Simulation summary

compound; space group; case; functional; remark; result
Rb2YScTe4; P2/m; self-trapped electron; r²SCAN+rVV10; no self-trapped carrier was found; polaron binding energy 0.00 eV
CsSmSiS4; P212121; self-trapped hole (STH); r²SCAN+rVV10; -; "polaron binding energy 0.36 eV; Et − Ev 1.59 eV; lattice distortion energy 1.23 eV; hopping barrier 0.15 eV"
chalcopyrite CuBSe2; -; electron trapped by its own lattice distortion; r²SCAN; no self-trapped carrier was found; polaron binding energy 0.00 eV
BaAg2MgV2O8; P-3; electron trapped by its own lattice distortion; r²SCAN; -; "polaron binding energy 0.70 eV; energy level below the conduction band minimum 1.50 eV; lattice distortion energy 0.80 eV; hopping barrier 0.25 eV"